DFT results

1. calcium ruthenium trioxide(001) slab in Pnma, 5.3 Å film: HSEsol net magnetic moment 0.4 μB per atom
2. TaW<sub>2</sub>SnS<sub>8</sub> in Imm2, neutral interstitial Li atom, 24-atom cell: rVV10 (remark: doubtful: the cells may differ in a second way, such as a distortion that only some of them made, so their differences needn't come from the stated change) density of states within about 0.4 eV of the Fermi level 0.219 states/eV per atom
3. Sc3Hf2Ti3N8 in C2/m: BLYP (remark: doubtful: it includes the strain energy of another functional's geometry) energy of mixing from Sc3Hf5N8 and Sc3Ti5N8 in the R-3m structure 12.57 meV/atom
4. Mo<sub>3</sub>CoNi<sub>2</sub>Si<sub>3</sub> in Imm2: BEEF-vdW calculated band gap 0.0 eV